DFT results

Calculations on the band of the bend of OH bonded to Si (mixed with the Si-O stretch of OH bonded to Si; motion of the slab's own bonds; the higher in wavenumber of 2 such; 2 modes per cell) at the reacting site before the step O-SiMe3* + SiCl4 → O-SiCl3* + SiMe3Cl (earlier: SiMe3(NMe2) binds at O-H and loses NMe2 as HNMe2) on SiO2(101) (α-cristobalite, 4.9 single silanols/nm²) (1.6 nm² cell) with r2SCAN+rVV10 yield a portion of the band attributable to the stated motion of 45 %.
With ωB97X-D3(BJ), we obtain for the gas-phase reaction of Ir(acac)(cod) with SiH2Cl2 to give Ir(SiH2Cl)(acac)(cod)Cl (acac: acetylacetonate, cod: 1,5-cyclooctadiene) a Hirshfeld charge on Ir in the product of 0.26 e.
Calculations on the etch reaction CuCl(s) + 2 NMe3(g) → CuCl(NMe3)2(g) of bulk CuCl crystal (F-43m) with RPBE//r2SCAN+rVV10 (remark: only r2SCAN+rVV10 has a lab check's verdict) yield a net reaction energy per atom removed of 0.00 eV.
Calculations on tungsten on the gallium site near the interface of a-SiO2 on a-InGaZnO4 (0.3 Å into the amorphous InGaZnO4 from interface 1) with TASK (remark: one site in one model; the glass itself may hold the carrier) yield a trap energy ET − EV for the +2/+1 transition, with respect to the a-InGaZnO4 valence band of 1.80 eV.